Computed values

Calculations on the surface reaction RhH(CO)4_ads → Rh(CO)4_ads + H_ads on Rh(111) with 7.9 × 10¹⁴ cm⁻² of preadsorbed O (simulation cell of 1.01 nm² in the surface plane) with harmonic transition-state theory on r²SCAN+rVV10//rev-vdW-DF2 (remark: the same calculation in rev-vdW-DF2 missed its lab check on clean surfaces' barriers; the layer rearranges into a higher form than its reference, and a lower one may exist; the search may have missed a lower arrangement of the layer; the saddle is mainly another motion than the bond's breaking; the slab's lower magnetic state isn't used; may be too fast, as any rise to the separated fragments isn't counted) yield a log10 of the reaction probability per collision from the gas (300 °C, if the layer doesn't block it) of 0.0. Calculations on W(CO)6 on GaN(0001) terminated by a 3:1 mix of NH2 and NH3 on the top Ga atoms (adsorbed without dissociation, 0.95/nm²) with rev-vdW-DF2//r²SCAN+rVV10 (remark: not checked against measurements; the slab has an unscreened polarization field) yield an adsorption energy (negative if bound) of -0.36 eV.